Computed values

Cd3MgTe4 in P-43m | GGA-PBEsol | average electron effective mass 0.09 mₑ
silver tetracyanoborate in P-43m, Se_N defect, on 1 of 16 sublattice sites | HSE (remark: doubtful: it includes the strain energy of another functional's geometry) | energy of substitution 3.05 eV
MoNi7 in P-6m2, neutral Mo-on-Ni antisite (site 3 of 3), 24-atom cell, Mo-rich | SevenNet-0 (machine-learned potential) | defect formation energy -0.20 eV
Zr6InC in R-3 | PET-OMAD-S (machine-learned potential) | average volume per atom 20.3 Å3/atom
CSi5 in P2/m, Vac_C^0 defect, periodic cell with 48 atoms | GFN1-xTB (tight binding) | mean density of states in a window of roughly ±0.4 eV centred on E_F 0.242 states/eV per atom
Ni5Pt3 in P4/mmm | GGA-PBEsol | elastic stiffness constant C13 201.9 GPa | elastic stiffness constant C33 287.7 GPa | elastic stiffness constant C44 144.3 GPa | maximum atom-resolved spin moment 0.709 μB | Poisson's ratio (Voigt–Reuss–Hill average) 0.315 | v_L (polycrystal) 5.080 km/s
Al3Ga2NP4 in Imm2 | PET-MAD-S 1.6 (machine-learned potential) | Voigt–Reuss–Hill shear modulus 57.86 GPa | aggregate Young's modulus Y (VRH) 143.2 GPa | highest Γ-point phonon frequency of the simulation cell 572.2 cm^-1 | mixing enthalpy with respect to Imm2 Ga5NP4 and Imm2 Al5NP4 24.47 meV per atom | Poisson's ratio (Voigt–Reuss–Hill average) 0.238 | Vickers hardness (empirical model) 8.736 GPa
silver aluminium sulfide in P3m1, Co_Ag defect, 11.1% Co substitution | r²SCAN | net spin magnetic moment per cell 2 μB | maximum atom-resolved spin moment 1.844 μB
NiV5 in Cmmm | r²SCAN | a 4.237 Å | unit-cell edge length b 12.09 Å | lattice constant c 2.983 Å | volumetric mass density 6.812 g cm⁻³ | nearest-neighbor distance averaged over all atoms 2.498 Å | average bond length from V to its 8 closest atoms 2.547 Å
Pd3AuSb8 in R-3, (0001) surface, 11.3 Å film | DFT-LDA | work function φ 4.58 eV
Cu2GeS3 in Fdd2, P substituting for S (site 1 of 3), 1 in 12 | GGA-PBEsol | calculated highest occupied to lowest unoccupied eigenvalue gap 0.000 eV
Hf4TiC2N3 in Immm | HISS | mean density of states in a window of roughly ±0.4 eV centred on E_F 0.242 states/eV per atom